Simulation summary

crystal	space group	method	remark	result
Ru	P63/mmc, No. 194	r2SCAN meta-GGA	not checked against measurements	bulk ballistic conductance per area at 300 K (along [2-1-10]) 1.46 ×10¹⁵ S/m²
PtAl	P213, No. 198	r2SCAN meta-GGA	not checked against measurements	bulk ballistic conductance per area at 300 K (along [100]) 0.202 ×10¹⁵ S/m²
W	Im-3m, No. 229	RPBE on rescaled r2SCAN geometries	not checked against measurements	bulk ballistic conductance per area at 300 K (along [110]) 0.819 ×10¹⁵ S/m²
RuSi	Pm-3m, No. 221	r2SCAN meta-GGA	not checked against measurements	bulk ballistic conductance per area at 300 K (along [011]) 0.431 ×10¹⁵ S/m²